Computed values

[PBEsol ΔSCF on r2SCAN+rVV10 geometries] β-Si3N4(0001) (6.0 OH/nm², 6.0 NH/nm²), surface O atom (bonded to H and Si, and to Al of the adsorbate; donating an H bond to N; 0.1 Å below the adsorbate-free surface's top heavy atom) beside intact adsorbed AlMe3, coverage 0.67 per nm² (remark: its lab check passed, but had no case like this; the surface is metastable, as it has a lower form): BE(O 1s) relative to E_vac of the surface prior to adsorption (single-line experimental calibration) = 538.37 eV
[HSE06 ΔSCF on r2SCAN+rVV10 geometries] (101)-oriented α-cristobalite SiO2 with a single-silanol surface concentration of 4.9 × 10¹⁴ cm⁻², surface O atom (bonded to H and Si, and to Mg of the adsorbate; 0.5 Å below the adsorbate-free surface's top heavy atom) beside the adsorbed product of the step O-Mg(EtCp)* + O3 → O-Mg(EtCpO3)* (earlier: Mg(EtCp)2 binds at O-H and loses EtCp as EtCpH), coverage 0.61 per nm² (remark: its lab check passed, but had no case like this; the product may have lower forms): BE(O 1s) relative to E_vac of the surface prior to adsorption (single-line experimental calibration) = 538.20 eV, O 1s binding energy shift relative to the substrate peak = 0.25 eV
[PBEsol ΔSCF on r2SCAN+rVV10 geometries] hydroxylated m-HfO2(-111) with terminal and bridging OH coverages of 2.3 and 2.3 nm⁻², O atom (in H2O2Zr; bonded to H and Zr) of the adsorbed product of the step O-H* + O-Zr(OH)3* → (O)2Zr(OH)2* + H2O (earlier: ZrCl4 binds at O-H and loses Cl as HCl, then H2O replaces the grafted group's Cl with OH, releasing HCl (three times)), coverage 0.76 per nm² (remark: its lab check passed, but had no case like this; the product may have lower forms): BE(O 1s) relative to E_vac of the surface prior to adsorption (single-line experimental calibration) = 537.00 eV, O 1s binding energy shift relative to the substrate peak = 1.65 eV
[r2SCAN ΔSCF on r2SCAN+rVV10 geometries] surface-hydroxylated m-ZrO2(-111) (4.5 OH_br/nm²), surface O atom (bonded to H and Zr, and to Hf of the adsorbate; 0.2 Å above the adsorbate-free surface's top heavy atom) beside intact adsorbed Hf(MeCp)2Me(OMe), coverage 0.75 per nm² (remark: its lab check passed, but had no case like this): BE(O 1s) relative to E_vac of the surface prior to adsorption (single-line experimental calibration) = 535.83 eV, O 1s binding energy shift relative to the substrate peak = 1.16 eV, O 1s initial-state shift vs. the substrate line = 0.37 eV, O 1s core-level shift from the substrate line (final-state part only) = 0.79 eV
[HSE06 ΔSCF on r2SCAN+rVV10 geometries] hydroxylated hexagonal La2O3(0001), with 10.0 OH per nm², surface O atom (bonded to 2 La, and to Hf of the adsorbate; accepting an H bond from O; 0.1 Å above the adsorbate-free surface's top heavy atom) beside the adsorbed product of the step O-H* + O-Hf(C5H5)(NMe2)2* → (O)2Hf(C5H5)(NMe2)* + HNMe2 (earlier: HfCp(NMe2)3 binds at O-H and loses NMe2 as HNMe2), coverage 0.83 per nm² (remark: its lab check passed, but had no case like this; one of several forms of this termination; the surface is metastable, as it has a lower form; the product may have lower forms; a little less sure, as it converged slowly): BE(O 1s) relative to E_vac of the surface prior to adsorption (single-line experimental calibration) = 533.05 eV
[HSE06 ΔSCF on r2SCAN+rVV10 geometries] hydroxylated β-Ga2O3(010), with 5.8 terminal OH and 5.8 bridging OH per nm², surface O atom (bonded to H and Ga, and to Ga of the adsorbate; 0.3 Å below the adsorbate-free surface's top heavy atom) beside the adsorbed product of the step O-H* + GaEt3 → O-GaEt2* + C2H6, coverage 0.73 per nm² (remark: its lab check passed, but had no case like this; the product may have lower forms): BE(O 1s) relative to E_vac of the surface prior to adsorption (single-line experimental calibration) = 537.42 eV, O 1s binding energy shift relative to the substrate peak = 1.66 eV
[r2SCAN ΔSCF on r2SCAN+rVV10 geometries] amorphous InGaZnO4 surface with OH at an areal density of 6.9 nm⁻², O atom (in F4HMoO; bonded to H and Mo, and to Ga of the surface) of the adsorbed product of the step O-MoF5* + H2O → O-MoF4(OH)* + HF (earlier: MoF6 binds at O-H and loses F as HF), coverage 0.86 per nm² (remark: its lab check passed, but had no case like this; one small patch, and a learned potential made the glass; the surface is metastable, as it has a lower form; the product may have lower forms): BE(O 1s) relative to E_vac of the surface prior to adsorption (single-line experimental calibration) = 537.40 eV, O 1s binding energy shift relative to the substrate peak = 2.85 eV, O 1s initial-state shift vs. the substrate line = 1.64 eV, O 1s core-level shift from the substrate line (final-state part only) = 1.21 eV
[HSE06 ΔSCF on r2SCAN+rVV10 geometries] Si(110):H with a single H on every topmost Si atom, O atom (in HO4Ru; bonded to Ru, and to Si of the surface; O-Ru 2.05 Å, O-surface Si 1.61 Å; one of 2 alike) of reacted RuO4 (split into HO3Ru (with H from the slab, on Si) and O (on Si)), coverage 0.80 per nm² (remark: its lab check passed, but had no case like this; other products may be lower): BE(O 1s) relative to E_vac of the surface prior to adsorption (single-line experimental calibration) = 533.88 eV
[PBEsol ΔSCF on r2SCAN+rVV10 geometries] hydroxylated ZnO(10-10) surface of wurtzite with 3.0 terminal OH, 3.0 bridging OH and 3.0 H2O molecules per nm², surface O atom (bonded to 3 Zn, and to B of the adsorbate; 1.5 Å below the adsorbate-free surface's top heavy atom) beside the adsorbed product of the step O-H* + BCl3 → O-BCl2* + HCl, coverage 0.75 per nm² (remark: its lab check passed, but had no case like this; the product may have lower forms): BE(O 1s) relative to E_vac of the surface prior to adsorption (single-line experimental calibration) = 536.27 eV, O 1s binding energy shift relative to the substrate peak = 1.22 eV
[RPBE ΔSCF on r2SCAN+rVV10 geometries] bare Pt(111), O atom (bonded to 3 Pt of the surface) of the adsorbed product of the step OMe* → O* + CH3* (earlier: OMe is adsorbed alone), coverage 0.94 per nm² (remark: the program warned about the relaxation's electronic state; the product may have lower forms): EB(O 1s) (EF = 0, calibrated to one experimental line) = 530.00 eV
[r2SCAN ΔSCF on r2SCAN+rVV10 geometries] amorphous Al2O3 surface with OH at an areal density of 7.2 nm⁻², O atom (bonded to C and Hf, and to Al of the surface) of intact adsorbed Hf(OiPr)4, coverage 0.45 per nm² (remark: its lab check passed, but had no case like this; one small patch, and a learned potential made the glass; the surface is metastable, as it has a lower form): BE(O 1s) relative to E_vac of the surface prior to adsorption (single-line experimental calibration) = 536.28 eV, O 1s binding energy shift relative to the substrate peak = 0.25 eV, O 1s initial-state shift vs. the substrate line = 0.18 eV, O 1s core-level shift from the substrate line (final-state part only) = 0.07 eV
[r2SCAN ΔSCF on r2SCAN+rVV10 geometries] Co(0001) (clean surface), O atom (in C4O4W; bonded to C; one of 3 alike) of the adsorbed product of the step W(CO)5* → W(CO)4* + CO* (earlier: W(CO)6 dissociates at its bond to CO), coverage 1.19 per nm² (remark: its lab check passed, but had no case like this; the product may have lower forms; a charge-transfer final state, so the main line may lie higher): EB(O 1s) (EF = 0, calibrated to one experimental line) = 531.98 eV